PET-MAD-S 1.6 (machine-learned potential) run on CaRuRhAs2 (I-4m2) finished: formation enthalpy = -0.8 eV/atom
PET-OMAD-S (machine-learned potential) run on cubic ordered Cs0.5Rb0.5MgCl3 (No. 225) finished: formation enthalpy = -2.0 eV/atom
rVV10 run on trigonal Hf2PtS2Se4 (No. 156) finished: formation enthalpy = -1.0 eV/atom
r2SCAN+rVV10 run on cubic ZrNi4Sn intermetallic (No. 216) finished: formation enthalpy = -0.4 eV/atom
vdW-DF-cx run on tetragonal Pb4CoCuAg2N2 (No. 139) (remark: doubtful: it includes the strain energy of another functional's geometry) finished: formation enthalpy = 0.3 eV/atom
DFT (r2SCAN) run on monoclinic ZnGa2Se3S (No. 8) finished: formation enthalpy = -0.8 eV/atom
PET-OMat-S (machine-learned potential) run on tetragonal RuAl7 intermetallic (No. 123) finished: formation enthalpy = -0.2 eV/atom
DFT (PBEsol) run on rhombohedral B5N2As2Sb (No. 160) finished: formation enthalpy = 0.4 eV/atom
DFT-LDA run on YCoC2 (Amm2) finished: formation enthalpy = -0.4 eV/atom
DFT-LDA run on rhombohedral V3Nb3Ir2 intermetallic (No. 155) (remark: doubtful: it includes the strain energy of another functional's geometry) finished: formation enthalpy = -0.4 eV/atom
DFT-LDA run on monoclinic lithium selenide LiSe8 (No. 12) finished: formation enthalpy = 0.0 eV/atom
DFT (PBEsol) run on monoclinic barium gold oxide BaAuO2 (No. 12) finished: formation enthalpy = -1.5 eV/atom
PET-OMat-S (machine-learned potential) run on tetragonal ordered CuIn0.5Ga0.5S2 (No. 121) finished: formation enthalpy = -0.5 eV/atom
DFT-LDA run on monoclinic potassium sodium scandium selenide K2NaSc3Se6 (No. 8) (remark: doubtful: it includes the strain energy of another functional's geometry) finished: formation enthalpy = -1.6 eV/atom
DFT (PBEsol) run on orthorhombic RbAu2PS4 (No. 23) finished: formation enthalpy = -0.4 eV/atom
MS-PBEl run on orthorhombic ordered InP0.75Sb0.25 (No. 25) finished: formation enthalpy = -0.2 eV/atom
DFT-LDA run on ilmenite-type ZnGeO3 (No. 148) finished: formation enthalpy = -1.9 eV/atom
DFT (r2SCAN) run on monoclinic ordered CdSi0.5Ge0.5PBi (No. 5) finished: formation enthalpy = 0.0 eV/atom
DFT (r2SCAN) run on hexagonal ordered Zr2CTe0.5Se0.5 (No. 187) finished: formation enthalpy = -1.3 eV/atom
DFT-LDA run on YMoN3 (Ama2) finished: formation enthalpy = -1.2 eV/atom
hybrid DFT (HSE06) run on monoclinic ordered In0.75Al0.25P0.75Sb0.25 (No. 8) finished: formation enthalpy = -0.3 eV/atom
DFT (PBEsol) run on trigonal calcium lead sulfide Ca2PbS3 (No. 164) finished: formation enthalpy = -1.6 eV/atom
hybrid DFT (HSE06) run on MgCuGaSe3 (Cm) finished: formation enthalpy = -0.9 eV/atom
rSCAN run on rhombohedral ordered Cd0.4Zn0.6Se0.6Te0.4 (No. 160) (remark: doubtful: it includes the strain energy of another functional's geometry) finished: formation enthalpy = -0.7 eV/atom
PET-OMat-S (machine-learned potential) run on orthorhombic Mo4SiCN2 (No. 25) finished: formation enthalpy = -0.1 eV/atom
DFT-LDA run on tetragonal CuAgHgSnS4 (No. 82) finished: formation enthalpy = -0.4 eV/atom
SevenNet-l3i5 (machine-learned potential) run on Cd4ZnS5 (I-4m2) finished: formation enthalpy = -0.7 eV/atom
PBEsol+D3(BJ) run on monoclinic SbN2SeS (No. 12) finished: formation enthalpy = -0.1 eV/atom
PET-OMat-S+D3(BJ) (machine-learned potential) run on cubic beryllium zinc sulfide BeZn3S4 (No. 215) finished: formation enthalpy = -0.9 eV/atom
DFT (PBEsol) run on Mg2Al3GaO8 (R-3m) finished: formation enthalpy = -2.8 eV/atom
MS-PBEl run on Rh3Sb (I4/mmm) finished: formation enthalpy = -0.2 eV/atom
hybrid DFT (HSE06) run on Y2Ni6B (Fm-3m) finished: formation enthalpy = -0.4 eV/atom